Calculated properties

crystal & symmetry & functional & remark & formation energy from the elements [eV atom⁻¹] \\
\hline
HfGeO4 & C2221 & vdW-DF-cx & doubtful: it includes the strain energy of another functional's geometry & -2.41 \\